Simulation summary

We ran LDA+SOC on Ti3Se (Pm-3n) (remark: doubtful: it includes the strain energy of another functional's geometry) and found that its ΔEf is -0.49 eV atom⁻¹.

We ran PBEsol+D3(BJ) on monoclinic Cd₄ZnSe₃S₂ (C2, no. 5) (remark: doubtful: it includes the strain energy of another functional's geometry) and found that its ΔEf is -0.56 eV atom⁻¹.

When Sr2La3ScSn2O12 (R3) is calculated with HSE06, the ΔEf is -2.94 eV atom⁻¹.

We ran MS0 on Ca4Au5In (P4/mmm) (remark: doubtful: it includes the strain energy of another functional's geometry) and found that its ΔEf is -0.69 eV atom⁻¹.

When tetragonal BaMnP (P4/nmm, no. 129) is calculated with SevenNet-l3i5 (machine-learned potential) (remark: doubtful: it relaxed to a cell whose proportions differ from the given one's by over 8%), the ΔEf is -0.66 eV atom⁻¹.

We ran GGA-PBEsol on rhombohedral Cr₃N₂ (R3̄c, no. 167) and found that its ΔEf is -0.58 eV atom⁻¹.

We ran LDA on orthorhombic ScOCl (scandium oxide chloride) (Pmmn, no. 59) (remark: doubtful: it includes the strain energy of another functional's geometry) and found that its ΔEf is -3.27 eV atom⁻¹. As measured, it has a formation enthalpy of -957.3 kJ/mol, or -3.307 eV/atom (298 K).

When monoclinic In₂GaTeSe₂ (Cm, no. 8) is calculated with rVV10, the ΔEf is -0.42 eV atom⁻¹.